Simulation summary

Calculations on the reaction Zr-O + NH3 → Zr-NH2 + H-O of one molecule with one Zr-O bond in amorphous phase of Zr2Al2O7 (one site picked for a low TS, d(Zr–O) = 2.17 Å, CN(attacked Zr) = 7 O, CN(leaving O) = 1 Al + 2 Zr, angles to the bond at O = 99°, 138°) with r2SCAN on r2SCAN+rVV10 geometries (remark: not checked against measurements; a learned potential made the glass; the search is unsure in glasses with a metal) yield an energy of the molecule beside the bond before it reacts (relative to the free gas and the empty glass) of 0.10 eV.
With r2SCAN+rVV10 on rescaled r2SCAN geometries, we obtain for interstitial oxygen (O_i) diffusion in cubic RuTi [Pm-3m, #221] (remark: not checked against measurements) a migration barrier for diffusion in three dimensions (without zero-point energy) of 1.89 eV and a migration barrier for diffusion in three dimensions (with zero-point energy from r2SCAN) of 1.88 eV.
With DFT-r2SCAN, we obtain for an O atom (bonded to 4 In; 2.40 Å from the defect) at an O vacancy (charge +2; the missing O was bonded to 4 In; nearest metals In at 2.2 Å, In at 2.3 Å, In at 2.4 Å, In at 2.8 Å and Zn at 3.2 Å) in amorphous In-Zn oxide (In:Zn = 1:1) (remark: not checked against measurements; a learned potential made the glass; without the cell's charged background, about 0.2 eV higher per unit of positive charge; with the core hole its sign may differ) an initial-state O 1s binding-energy shift (relative to its element's mean in the defect-free film) of 0.69 eV and an initial-state O 1s binding-energy shift (relative to the same atom without the defect) of 0.32 eV.
With r2SCAN+rVV10, we obtain for a loss peak (mostly the O-H stretch of OH bonded to three Mg) in the infrared difference spectrum (after less before, reacting groups only, field normal to the surface, 20 cm-1 line width) of the step O-H* + Hf(NMe2)4 → O-Hf(NMe2)3* + HNMe2 on hydroxylated MgO(111), with 13.1 bridging OH per nm² (0.9 nm² cell) (remark: such values missed their lab check in r2SCAN+rVV10; the product may have lower forms) a harmonic wavenumber of 3911 cm-1.
With HISS, we obtain for Si on Hf's site near the interface of monoclinic HfO2(001) on amorphous SiO2 (depth 5.8 Å into m-HfO2 measured from interface 1, 7 O neighbours) (remark: one site in one model; includes a wider rearrangement of the stack; involves a charge at which the stack's own anions bond to each other; its depth differs with its charge; the same calculation in HSE06 missed its lab check) an effective correlation energy U (charge +1) of -0.55 eV.
Calculations on the fifth transition state in the aqueous cleavage of the Si-N bond of Si(NH2)3-N(CH3)SiH3 (a cluster model of SiCN) by water (3 further explicit waters, in pure water, associative path; at this point: Si-N breaks) with ωB97M-V/SMD//B3LYP-D4 yield a Si-N Wiberg bond order (bond to the leaving group) of 0.15, an intrinsic atomic orbital charge on the central Si of 1.75 e and an intrinsic atomic orbital charge on the leaving N of -0.82 e.
With r2SCAN+rVV10, we obtain for a single Y adatom on the Cu(100) surface (remark: this method missed its lab check on metal adatoms) an adsorption energy from the free atom (negative if bound) of -4.350 eV.
With LAK on r2SCAN geometries, we obtain for an O atom (bonded to 4 In; to 3 In without the defect; 2.86 Å from the defect) at interstitial H (charge -1; as H on metal; nearest metals In at 1.8 Å, In at 2.3 Å, In at 2.4 Å, In at 3.6 Å and In at 3.7 Å) in In-Zn-O in the amorphous phase (In:Zn at. ratio 5:1) (remark: such values missed their lab check; a learned potential made the glass; usually not the lowest form at this charge; includes a lasting rearrangement of the glass) a quadrupole coupling C_Q of ¹⁷O of 2.33 MHz.
With r2SCAN+rVV10, we obtain for wurtzite ZnO doped with Li on 4.17% of cation sites and charge-compensated by vacancies on 2.08% of the O sites (zero stress, one Zn46Li2O47 special quasirandom structure (SQS), single-domain) (remark: not checked against measurements) an elastic constant C11 of 194 GPa, an elastic constant C12 of 123 GPa, an elastic constant C13 of 108 GPa, an elastic constant C33 of 201 GPa and an elastic constant C44 of 34 GPa.
With r2SCAN+rVV10, we obtain for GaN(10-10) (one OH per top Ga, one H per top N) after HCl adsorption of 6.1 nm⁻² (surface area of 0.99 nm² per cell) (remark: a rebuilt layer, which a real surface needn't reach) a mean Bader charge before the modification (surface N bonded to 1 H of the added atoms) of -1.61 e, a mean Bader charge after the modification (surface N bonded to 1 H of the added atoms) of -1.47 e, a mean length of the intact back bonds to Ga before the modification (surface N bonded to 1 H of the added atoms) of 1.938 Å and a mean length of the intact back bonds to Ga after the modification (surface N bonded to 1 H of the added atoms) of 1.942 Å.
Calculations on an H at an O vacancy site in amorphous Ga Zn oxide with Ga and Zn in the atomic ratio 1:5 with DFT-HSE06 (remark: a learned potential made the glass; not checked against measurements) yield a standard deviation over sites of the lowest single-hop barrier (charge +1, H moves among the metals) of 0.55 eV.
Calculations on the etch step (*Ge)SiCl3 + *Ge-Cl → *Ge + *Ge + SiCl4(g) (SiCl4 leaving, with a neighbour's Cl; once the site has reacted with 2 Cl2) on chlorine-passivated Si0.5Ge0.5(100)-2×1 surface with a single Cl bonded to every dimer atom (at the Si that starts bonded to Cl at 2.07, Cl at 2.07, Cl at 2.08, Cl at 2.68 and Ge at 2.55 Å, whose 2.55 Å bond breaks, 1.22 nm² cell) with r2SCAN+rVV10 (remark: not checked against measurements; includes the strain of a crowded layer; may include the relief of strain in an etched pit; one random arrangement of the alloy) yield a reaction energy (to the adsorbed products, before desorption) of -1.86 eV.
Calculations on gaseous AsCl2(NHtBu) (name: (tert-butylamino)dichloroarsine) with binary-encounter-Bethe (BEB) theory on G0W0 levels//ωB97X-D3(BJ) (remark: not checked against measurements) yield a total electron-impact ionization cross section at 10 eV of 0.0484 Å², a total electron-impact ionization cross section at 12 eV of 0.739 Å², a total electron-impact ionization cross section at 15 eV of 3.45 Å², a total electron-impact ionization cross section at 20 eV of 9.15 Å², a total electron-impact ionization cross section at 30 eV of 17.2 Å² and a total electron-impact ionization cross section at 50 eV of 23.5 Å².
With DD-r2SCAN, we obtain for bismuth replacing boron in c-BAs (N↑ − N↓ equivalent to 0 μB at q = +2 and 1 μB at q = +1) (remark: such values missed their lab check) a relaxation energy (charge +2, from the geometry of charge +1) of 0.09 eV, a Huang Rhys factor (charge +2, from the geometry of charge +1) of 2.5, an effective phonon energy (charge +2, along the +2/+1 configuration coordinate) of 34 meV, a relaxation energy (charge +1, from the geometry of charge +2) of 0.09 eV, a Huang Rhys factor (charge +1, from the geometry of charge +2) of 2.6 and an effective phonon energy (charge +1, along the +2/+1 configuration coordinate) of 33 meV.
Calculations on the Si–O bond-breaking reaction in NH3-assisted aqueous hydrolysis of a low-k organosilicate, modeled by the Si(OSiH3)(CH3)2-OSiH3 cluster (3 added explicit waters, c(etchant) = 1 mol/L, along the associative path) with ωB97M-V/SMD//B3LYP-D4 (remark: this method missed its lab check) yield a Gibbs energy barrier at 25 °C (largest rise from the reactants or any minimum reached first) of 87.5 kJ/mol, a log10 of the Eyring rate per bond in s⁻¹ (25 °C, 1 mol/L of etchant) of -2.5 and a log10 of the second-order Eyring rate constant per bond in L mol⁻¹ s⁻¹ (25 °C, dilute limit) of -2.5.
With CCSD(T)//ωB97X-D3(BJ), we obtain for the gas-phase dissociation VH(NHMe)3 → VH(NHMe)2 + NHMe (remark: not checked against measurements; some of this molecule's thresholds have a large triples correction) a bond dissociation energy at 0 K of 3.40 eV.